Computed values

formula	symmetry	functional	result
orthorhombic Zr₃GaC	Cmcm	r2SCAN	mass density 6.63 g/cm³; signed distance to the hull of all other phases (positive above) -27 meV atom⁻¹; cohesion energy 6.29 eV/atom; D(EF) 0.63 per eV per atom
TlInS2-III	P63/mmc	r2SCAN+rVV10	mass density 6.71 g/cm³; signed distance to the hull of all other phases (positive above) -30 meV atom⁻¹; cohesion energy 3.50 eV/atom